Simulation summary

ZrSc<sub>2</sub>As<sub>2</sub>Se<sub>2</sub> (Pmmm) | r²SCAN | density of states within about 0.4 eV of the Fermi level 0.332 states/eV per atom
SnP (P-3m1) | PBE | volume 26.1 Å³/atom
niobium disulfide, isolated sheet, 2L, parallel, top-layer S over bottom-layer Nb | r²SCAN+rVV10 | calculated band gap 0.00 eV
anatase hafnium oxide (I4<sub>1</sub>/amd) | GW (G0W0@PBEsol) | calculated band gap 6.50 eV; vs observed: HfO2 (monoclinic, P21/c): band gap = 5.7 eV
defect chalcopyrite HgGa2S4 (I-4) | PBEsol | mean electron mass 0.18 m_e
Li2Al2P2IBr (P3m1), 2 + 2 superlattice | PBEsol | volume 25.0 Å³/atom
TaVCN (Pmm2), 2 + 2 superlattice | PET-OMat-S (machine-learned potential) | energy of formation -0.73 eV/atom
NiCoGeSi (Pmm2) | r²SCAN | volume 11.9 Å³/atom
NbZrSi<sub>2</sub> (Immm) | PBE | density 5.860 g/cm³ | mean distance to the nearest neighbour 2.653 Å | lattice constant a 3.737 Å | lattice constant b 4.799 Å | lattice constant c 7.594 Å | mean distance from Zr to its 12 nearest neighbours 2.923 Å
cobalt(II) iodide, isolated sheet, 180°-twisted bilayer with I directly above non-interfacial I | LDA | work function 4.75 eV
WSSe, isolated sheet | HSE06 | calculated band gap 2.40 eV
molybdenum disulfide, isolated sheet, bilayer, 180° twist, S on top of Mo | HSE06 | electron affinity 4.02 eV